{"formula": "MoP", "sg": "P-6m2", "case": "Sc migration by the vacancy mechanism, on Mo's site, paired with a vacancy of Mo, rich limits set by the pure elements or spontaneous vacancies, ignoring other compounds", "xc": "RPBE on r²SCAN geometries", "remark": "the same calculation in r2SCAN missed its lab check; a structure wasn't relaxed in its final electronic state; diffusion in real samples may be far faster", "diffusion activation energy at the equilibrium vacancy concentration under Mo-rich conditions [eV]": 5.78, "diffusion activation energy at the equilibrium vacancy concentration under P-rich conditions [eV]": 4.52}
{"formula": "Ni2Al3", "sg": "P-3m1, trigonal", "case": "vacancy-mediated migration of iron, on Al's site, paired with a vacancy of Al, rich limits set by the pure elements or spontaneous vacancies, ignoring other compounds", "xc": "RPBE on r²SCAN geometries", "remark": "the same calculation in r2SCAN missed its lab check; diffusion in real samples may be far faster", "diffusion activation energy at the equilibrium vacancy concentration under Ni-rich conditions [eV]": 2.58, "diffusion activation energy at the equilibrium vacancy concentration under Al-rich conditions [eV]": 3.58}
{"formula": "ScAl", "sg": "Pm-3m, cubic", "case": "vacancy-mediated migration of palladium, on Sc's site, paired with a vacancy of Sc, rich limits set by the pure elements or spontaneous vacancies, ignoring other compounds", "xc": "PBEsol on r²SCAN geometries", "remark": "the same calculation in r2SCAN missed its lab check; the whole cell distorts, so it may depend on the cell's size; may not be converged with the cell's size; an upper bound; diffusion in real samples may be far faster", "diffusion activation energy at the equilibrium vacancy concentration under Sc-rich conditions [eV]": 2.81, "diffusion activation energy at the equilibrium vacancy concentration under Al-rich conditions [eV]": 1.88}
{"formula": "palladium silicide", "sg": "P-62m, hexagonal", "case": "vacancy-mediated migration of beryllium, on Pd's site, paired with a vacancy of Pd, rich limits set by the pure elements or spontaneous vacancies, ignoring other compounds", "xc": "optB86b-vdW on r²SCAN geometries", "remark": "the same calculation in r2SCAN missed its lab check; the whole cell distorts, so it may depend on the cell's size; diffusion in real samples may be far faster", "diffusion activation energy at the equilibrium vacancy concentration under Pd-rich conditions [eV]": 2.45, "diffusion activation energy at the equilibrium vacancy concentration under Si-rich conditions [eV]": 1.44}
{"formula": "ruthenium aluminide", "sg": "Pm-3m, cubic", "case": "vacancy-mediated migration of vanadium, on Al's site, paired with a vacancy of Al, rich limits set by the pure elements or spontaneous vacancies, ignoring other compounds", "xc": "RPBE on r²SCAN geometries", "remark": "the same calculation in r2SCAN missed its lab check; a lower, disordered structure isn't counted; a lower path may be missing; the vacancy wasn't relaxed in its final electronic state; diffusion in real samples may be far faster", "diffusion activation energy at the equilibrium vacancy concentration under Ru-rich conditions [eV]": 5.59, "diffusion activation energy at the equilibrium vacancy concentration under Al-rich conditions [eV]": 6.85}
{"formula": "zirconium monocarbide", "sg": "Fm-3m, cubic", "case": "vacancy-mediated migration of rhodium, on C's site, paired with a vacancy of C, rich limits set by the pure elements or spontaneous vacancies, ignoring other compounds", "xc": "PBEsol on r²SCAN geometries", "remark": "the same calculation in r2SCAN missed its lab check; diffusion in real samples may be far faster", "diffusion activation energy at the equilibrium vacancy concentration under Zr-rich conditions [eV]": 2.22, "diffusion activation energy at the equilibrium vacancy concentration under C-rich conditions [eV]": 3.19}
{"formula": "RhAl", "sg": "Pm-3m", "case": "K migration by the vacancy mechanism, on Al's site, paired with a vacancy of Al, rich limits set by the pure elements or spontaneous vacancies, ignoring other compounds", "xc": "PBEsol on r²SCAN geometries", "remark": "the same calculation in r2SCAN missed its lab check; an upper bound; diffusion in real samples may be far faster", "diffusion activation energy at the equilibrium vacancy concentration under Rh-rich conditions [eV]": 2.06, "diffusion activation energy at the equilibrium vacancy concentration under Al-rich conditions [eV]": 4.00}
{"formula": "rhenium", "sg": "P63/mmc, hexagonal", "case": "vacancy-mediated migration of vanadium, on Re's site, paired with a vacancy of Re", "xc": "PBEsol on r²SCAN geometries", "remark": "the same calculation in r2SCAN missed its lab check on differences between solutes", "intrinsic diffusion activation energy (equilibrium vacancies) [eV]": 4.93, "activation energy for diffusion with a frozen-in vacancy concentration [eV]": 1.44}
{"formula": "niobium mononitride", "sg": "P-6m2, hexagonal", "case": "vacancy-mediated migration of beryllium, on Nb's site, paired with a vacancy of Nb, rich limits set by the pure elements or spontaneous vacancies, ignoring other compounds", "xc": "optB86b-vdW on r²SCAN geometries", "remark": "the same calculation in r2SCAN missed its lab check; diffusion in real samples may be far faster", "diffusion activation energy at the equilibrium vacancy concentration under Nb-rich conditions [eV]": 5.26, "diffusion activation energy at the equilibrium vacancy concentration under N-rich conditions [eV]": 2.59}